Computed values

Task: estimate the r2SCAN result for Sc4ZrN5 in I4/mmm, tetragonal.
Answer: elastic shear modulus 174 GPa and E-modulus 414 GPa

Task: estimate the HSE06 result for K4Pd(PO4)2 in P-1.
Answer: calculated minimum vertical gap between the valence and conduction bands 3.98 eV

Task: estimate the r2SCAN+DMFT at 600 K with a fixed double counting, paramagnetic, with an assumed rate for phonons result for Mn4Fe3Al in Immm, orthorhombic.
Answer: DMFT resistivity at 600 K 112 μΩ-cm and DMFT Seebeck coefficient at 600 K -1.6 μV/K

Q: What does Boltzmann equation in r2SCAN, with Al's mass set to 69.7 give for 2H-CuAlO2 in P63/mmc, hexagonal (temperature: 300, mass of: Al, mass: 69.7)?
A: The κl,avg (300 K, BTE, r2SCAN, mass of one element modified) is 48.96 W m⁻¹ K⁻¹, the largest principal value of the r2SCAN BTE lattice thermal conductivity tensor at 300 K with the mass of one element artificially altered is 67.76 W m⁻¹ K⁻¹, the lattice thermal conductivity along the least conductive direction at 300 K (BTE, r2SCAN, one element's atomic mass modified) is 39.56 W m⁻¹ K⁻¹, the ratio of maximum to minimum directional lattice thermal conductivity at 300 K from the Boltzmann transport equation with r2SCAN and an altered atomic mass for one element is 1.71, the orientationally averaged lattice thermal conductivity κl at 300 K with monoisotopic elements and mass substitution on one species (Peierls–Boltzmann equation, r2SCAN) is 49.33 W m⁻¹ K⁻¹ and the mean relative phonon linewidth at 300 K (BTE, r2SCAN, one element's mass changed) is 1.39 %.

Q: What does full matrix elements in PBEsol, on HSE06's bands give for NaAgCl4 in P21/c, monoclinic?
A: The μe from full e–ph matrix elements is 10 cm²/Vs.

Q: What does Boltzmann equation in r2SCAN+rVV10 give for CuCd2GaTe4 in I-4, tetragonal (temperature: 300)?
A: The mean phonon thermal conductivity κph at 300 K calculated using r2SCAN with van der Waals corrections is 4.63 W m⁻¹ K⁻¹, the minimum over directions of the lattice thermal conductivity κl at 300 K from r2SCAN Boltzmann transport is 4.33 W m⁻¹ K⁻¹, the lattice thermal conductivity anisotropy ratio κ_max/κ_min at 300 K (BTE, r2SCAN) is 1.11, the average phonon linewidth-to-frequency ratio at 300 K from the Boltzmann transport equation with r2SCAN is 1.80 % and the coherence fraction κC/(κP + κC) at 300 K from r2SCAN BTE calculations is 2.00 %.

Q: What does r2SCAN+rVV10 give for Pd7InGa2 in I4/mmm, tetragonal?
A: The elastic shear modulus is 47 GPa and the E-modulus is 128 GPa.

Task: estimate the r2SCAN result for Mg4CdSe5 in Cmc21, orthorhombic (temperature: 300).
Answer: c-axis lattice thermal conductivity at 300 K from the Boltzmann transport equation with r2SCAN 7.91 W m⁻¹ K⁻¹

Q: What does r2SCAN+U give for TiVO4 in I41md, tetragonal (remark: the magnetic order is undecided)?
A: The largest site-resolved magnetic moment is 0.82 μB, the net magnetization is 0.19 T and the energy of the lowest non-ferromagnetic order relative to the ferromagnetic state is 1 meV per magnetic atom.

Q: What does G0W0@r2SCAN give for LaZnPO in P4/nmm, tetragonal (start: r²SCAN, carriers: electrons)?
A: The smallest principal electron effective mass (G₀W₀) is 0.19 mₑ, the me* (G0W0, heaviest direction) is 0.97 mₑ, the assured electron density-of-states effective mass (G0W0) is 0.31 mₑ, the electron Fermi-surface complexity factor from one-shot GW is 1.4 and the assured n-type complexity factor calculated with G0W0 is 1.4.

Task: estimate the r2SCAN+U result for double perovskite Ba2MgMoO6.
Answer: average volume per atom 13 Å3/atom

Task: estimate the r2SCAN result for ScRu3Al2 in Cmmm, orthorhombic (remark: the magnetic order is undecided).
Answer: largest site-resolved magnetic moment 0.20 μB, net magnetization 0.06 T, magnitude of the spin polarisation P at the Fermi energy 13 % and energy of the lowest non-ferromagnetic order relative to the ferromagnetic state 0.0 meV per magnetic atom

Task: estimate the HSE06 result for KNd2CuS4 in Cmcm, orthorhombic.
Answer: ΔHf -1.8 eV per atom

Task: estimate the the Bethe-Salpeter equation for an X-ray absorption spectrum (on r2SCAN's bands) result for Nd3UO6Cl3 in P63/m, hexagonal.
Answer: BSE absorption cross-section at the first O K-edge peak 1.70 Mb

Task: estimate the r2SCAN+rVV10 result for Ca5Ga2As6 in Pbam, orthorhombic.
Answer: κL along the highest-κ direction at 300 K (r2SCAN, BTE) 4.11 W m⁻¹ K⁻¹

Q: What does r2SCAN give for huntite-type GdGa3(BO3)4?
A: The lowest zone-center optical phonon frequency is 33 cm-1.